Simulation summary

r²SCAN-D4/SMD//B3LYP-D4 predicts that the aqueous cleavage of the W-O bond of WO2(OH)-OWO2OH (a cluster model of WO3) by OH⁻ (2 further explicit waters, etchant at 1 mol/L, hydrolysis) (remark: this method missed its lab check; in ωB97M-V/SMD it lies below a neighboring minimum, so is no barrier from that side; includes the metal's uptake of water; the metal may hold too few waters; forms with a further bridge, which can be much lower, were left out) has a ΔG$_{TS}$ relative to the free reactants for W–O bond scission at 25 °C of -104.2 kJ/mol. ωB97M-V/C-PCM//B3LYP-D4 predicts that the aqueous oxidation of the Ge-H bond of GeH$_{2}$(SiH$_{3}$)-H (a SiGe cluster model) by H$_{2}$O$_{2}$ with F⁻ (3 extra waters included explicitly, relative to the preassociated etchant at 1 M, single-step oxidation path) (remark: this method missed its lab check; probably too high, as this functional overestimates saddles with a long O-O bond) has a ΔG‡ relative to separated reactants for Ge-O bond formation, H-O bond formation, Ge-H bond breaking, O-O bond breaking and H transfer, 25 °C of 171.6 kJ/mol. ωB97M-V/SMD//B3LYP-D4 gives the GeH(SiH$_{3}$)$_{2}$-H + HO$_{2}$⁻ reaction (Ge-H oxidation in water, cluster model of SiGe) (extra explicit H2O: 3, etchant: 1 mol/L, mechanism: one-step oxidation) (remark: this method missed its lab check; probably too high, as this functional overestimates saddles with a long O-O bond) a ΔG‡ relative to separated reactants for Ge-O bond formation, H-O bond formation, Ge-H bond breaking, O-O bond breaking and H transfer, 25 °C of 131.4 kJ/mol. ωB97M-V/C-PCM//B3LYP-D4 gives the aqueous reaction of water with the Ta$_{2}$O$_{5}$ model cluster TaO(OH)$_{2}$-OTaO(OH)$_{2}$ that breaks the Ta–O bond (hydrolyzed in pure water, 2 more waters included explicitly) (remark: this method missed its lab check; in ωB97M-V/SMD it lies below a neighboring minimum, so is no barrier from that side; includes the metal's uptake of water; the metal may hold too few waters; forms with a further bridge, which can be much lower, were left out) a ΔG$_{TS}$ relative to the free reactants for Ta–O bond scission at 25 °C of -47.5 kJ/mol. PBE0-D3(BJ)/SMD//B3LYP-D4 gives the oxidation of the Ge-Ge bond in the Ge(GeH$_{3}$)(SiH$_{3}$)(OH)-GeH$_{3}$ cluster (a model for SiGe) by CH3C(O)OOH in aqueous medium (extra explicit H2O: 3, etchant: 1 mol/L, mechanism: one-step oxidation) (remark: this method missed its lab check) a transition-state Gibbs free energy relative to separated reactants, formation of 2 Ge-O bonds with Ge-Ge and O-O cleavage and H transfer at 25 °C of 107.1 kJ/mol. ωB97M-V/C-PCM//B3LYP-D4 predicts that the Ge-Ge bond of the germanium cluster model Ge(GeH$_{3}$)$_{3}$-GeH$_{3}$ undergoing oxidation by H$_{2}$O$_{2}$ plus NH$_{3}$ in aqueous solution (3 extra waters included explicitly, relative to the preassociated etchant at 1 M, single-step oxidation path) (remark: this method missed its lab check; probably too high, as this functional overestimates saddles with a long O-O bond) has a transition-state Gibbs free energy relative to separated reactants, formation of 2 Ge-O bonds with Ge-Ge and O-O cleavage and H transfer at 25 °C of 155.6 kJ/mol. r²SCAN-D4/SMD//B3LYP-D4 gives the aqueous oxidation of the Ge-H bond of GeH(GeH3)2-H (a cluster model of germanium) by Cl2 (3 further explicit waters, etchant at 1 mol/L, one-step oxidation) (remark: this method missed its lab check; no saddle was found, so a constrained structure stands in for it) a Gibbs energy of the transition state relative to the separated reactants (Ge-Cl forms, H-O forms, Ge-H breaks, Cl-Cl breaks and H transfer, 25 °C) of 33.0 kJ/mol. ωB97M-V/C-PCM//B3LYP-D4 predicts that the aqueous cleavage of the Hf-O bond of HfF3-OSi(OH)3 (a cluster model of a silicate of Hf) by acid hydrolysis with H3O⁺ (3 further explicit waters, etchant at 1 mol/L, hydrolysis) (remark: this method missed its lab check; includes the metal's uptake of water; the metal may hold too few waters; forms with a further bridge, which can be much lower, were left out) has a ΔG$_{TS}$ relative to the free reactants for Hf–O bond scission at 25 °C of -85.8 kJ/mol. ωB97M-V/C-PCM//B3LYP-D4 predicts that the aqueous cleavage of the Ga-O bond of Ga(OH)2(H2O)-OZn(OH)(H2O)2 (a cluster model of an oxide of In, Ga, Zn or Sn, such as IGZO or ITO) by OH⁻ (3 further explicit waters, etchant at 1 mol/L, hydrolysis) (remark: this method missed its lab check; includes the metal's uptake of water; the metal may hold too few waters; forms with a further bridge, which can be much lower, were left out) has a ΔG$_{TS}$ relative to the free reactants for Ga–O bond scission at 25 °C of -18.1 kJ/mol.